Task: estimate the DFT (PBEsol) result for Ag incorporated on the Cd sublattice (AgCd) in wurtzite cadmium(II) oxide (P6₃mc) (under -1% of biaxial strain in the (0001) plane, 12.5% Ag).
Answer: lattice constant a 3.601 Å, lattice constant c 5.769 Å, mean distance from the doped site to its 4 nearest neighbours 2.203 Å and change in volume per atom -0.217 %

Task: estimate the DFT-LDA result for a nanosheet of monoclinic GaTaTe₄ (P2/m) (1 layer) (remark: doubtful: it includes the strain energy of another functional's geometry).
Answer: formation energy -0.06 eV per atom

Task: estimate the PBEsol+D3(BJ) result for a nanosheet of monoclinic SSeSn (Cm) (2 layers) (remark: doubtful).
Answer: electron affinity 5.22 eV

Q: What does DFT (PBE) give for the (11-20) surface of HfZrCN (P3m1) (4.8 Å film)?
A: The density of states within about 0.2 eV of the Fermi level is 0.593 states/eV per atom.

Task: estimate the DFT-LDA result for orthorhombic ordered ScTa₀.₅Nb₀.₅O₄ (Immm) (remark: doubtful: it includes the strain energy of another functional's geometry).
Answer: energy of mixing from ScTaO4 and ScNbO4 in the Cmmm structure 0.120 meV/atom

Task: estimate the optB88-vdW result for the (11-20) surface of AgAl (R-3m) (8.8 Å film).
Answer: surface energy 0.88 J/m²

Q: What does DFT (PBEsol) give for a neutral Ar interstitial (Arᵢ) in CrB-type SiYb (32-atom cell, Yb-rich)?
A: The formation energy is 4.29 eV.

Task: estimate the PBE+D4 result for a (101̄0)-oriented 4H-silicon carbide surface (5.3 Å film, hydrogen-capped).
Answer: electron affinity 1.71 eV

Q: What does DFT (PBE) give for a (010)-oriented orthorhombic CuLiNbZr surface (Pmm2) (19.5 Å film)?
A: The mean distance to the nearest neighbour is 2.620 Å, the distance between the film's outermost nuclei is 18.50 Å and the shortest distance between two atoms is 2.384 Å.

Task: estimate the DFT (PBE) result for a nanosheet of Hf₃SSe₄Te.
Answer: electron affinity 4.87 eV

Task: estimate the DFT (PBE) result for a (001) film of SiO2 (about 9 Å thick).
Answer: electron affinity 4.56 eV

Task: estimate the r2SCAN meta-GGA result for Ni incorporated on the Cu sublattice (NiCu) in stannite-type Cu₂GeTe₄Zn (1 in 8).
Answer: lattice constant a 6.000 Å, lattice constant c 12.02 Å, mean distance from the doped site to its 4 nearest neighbours 2.471 Å and change in volume per atom -0.656 %